First-principles data

At the HSE06 hybrid DFT level, interstitial Fe in 4H-SiC (P63mc) (4H polytype, charge -1, spin 1/2, about C1 symmetry, nucleus: C with 4 Si at 1.79 to 1.98 Å and 1 Fe at 2.00 Å, 2.0 Å from the atom with the most spin) shows an isotropic ¹³C hyperfine coupling a of -7.62 MHz, an axial ¹³C hyperfine coupling b (A∥ = a + 2b) of 2.22 MHz, a net spin on the atom (in its Voronoi cell) of 0.016 electrons, a net s spin on the atom (in its PAW sphere) of -0.001 electrons and a net p spin on the atom (in its PAW sphere) of 0.011 electrons.